[LDA] WMo3O12 in Pm (remark: doubtful: it includes the strain energy of another functional's geometry): enthalpy of formation = -2.36 eV per atom